Computed values

| Compound | Symmetry | System | Method | Result |
|---|---|---|---|---|
| rock-salt MgSe | - | -3% biaxial strain in the (001) plane | PBEsol on HSE06 bands + SOC | direction-averaged μ_e at 300 K 136.8 cm2/V·s; mean μ_e in the strained plane at 300 K 138.6 cm2/V·s; 300 K electron mobility, perpendicular to the plane of strain 133.4 cm2/V·s; isotropically averaged hole mobility (T = 300 K) 49.21 cm2/V·s; average μ_h in the strain plane at 300 K 40.26 cm2/V·s; 300 K hole mobility in the direction normal to the strained plane 67.13 cm2/V·s |
| KYSeTe | R3m | - | PBEsol on HSE06 bands + SOC | direction-averaged μ_e at 300 K 32.20 cm2/V·s; in-plane (basal) electron mobility at 300 K 36.07 cm2/V·s; c-axis component of the electron mobility tensor at 300 K 24.46 cm2/V·s; isotropically averaged hole mobility (T = 300 K) 40.12 cm2/V·s; hole mobility in the ab plane at 300 K 55.20 cm2/V·s; μ_h (∥ c, 300 K) 9.967 cm2/V·s |
| B3 BeS | - | - | PBEsol on HSE06 bands + SOC | direction-averaged μ_e at 300 K 512.3 cm2/V·s; mean μ_e in the strained plane at 300 K 512.3 cm2/V·s; 300 K electron mobility, perpendicular to the plane of strain 512.3 cm2/V·s; isotropically averaged hole mobility (T = 300 K) 138.1 cm2/V·s; average μ_h in the strain plane at 300 K 138.1 cm2/V·s; 300 K hole mobility in the direction normal to the strained plane 138.1 cm2/V·s |
| Sr2AuSb | Fm-3m | - | PBEsol on HSE06 bands + SOC | direction-averaged μ_e at 300 K 332.1 cm2/V·s; isotropically averaged hole mobility (T = 300 K) 398.4 cm2/V·s |